Calculated properties

Ca3GeO (R-3m), (11-20) surface | DFT (r2SCAN) | ionization energy 2.03 eV
SnNb2O6 (C2/c), (100) surface | DFT (r2SCAN) | ionization energy 5.45 eV
Li3Ca2PN4 (C2/m), (110) surface | DFT (r2SCAN) | ionization energy 2.84 eV
Zn$_{3}$CoSe$_{4}$ (No. 26), (010) face | DFT (r2SCAN) | ionization energy 5.80 eV
CeZr2N4 (C2/m), (31-2) surface | DFT (r2SCAN) | ionization energy 3.70 eV
lead nickel vanadate (No. 148), (0001) face | r2SCAN+U | ionization energy 6.72 eV
MgRe2N4 (Pnnm), (100) surface | DFT (r2SCAN) | ionization energy 2.30 eV
La4Ga2O9 (P21/c), (011) surface | DFT (r2SCAN) | ionization energy 4.93 eV
SrNi2V2O8 (R-3), (0001) surface | r2SCAN+U | ionization energy 5.75 eV
LiCaMgSiN$_{3}$ (No. 12), (11$\bar{2}$) face | DFT (r2SCAN) | ionization energy 3.44 eV
YGaS3 (Ama2), (010) surface | r2SCAN+rVV10 | ionization energy 7.11 eV
Sr$_{5}$TaSbN$_{4}$ (No. 129), (102) face | r2SCAN+rVV10 | ionization energy 2.42 eV